Calculated properties

[r²SCAN + T-matrix and Boltzmann transport] ZnInGaO4 (IGZO) in R3m, Fe at the Ga position, 1×10²⁰ neutral defects per cm³, each with 5 unpaired electrons, host modeled as ordered (remark: this method missed its lab check; leaves out scattering by the defect's spin or reorientation; the real, disordered material conducts heat much less well): average defect scattering rate of 0.5 THz phonons from the force-constant difference alone = 0.00081 ns⁻¹, average defect scattering rate of 1 THz phonons from the force-constant difference alone = 0.012 ns⁻¹, average defect scattering rate of 1.5 THz phonons from the force-constant difference alone = 0.053 ns⁻¹, average defect scattering rate of 2 THz phonons from the force-constant difference alone = 0.19 ns⁻¹, average defect scattering rate of 3 THz phonons from the force-constant difference alone = 2.1 ns⁻¹, average defect scattering rate of 4 THz phonons from the force-constant difference alone = 4.5 ns⁻¹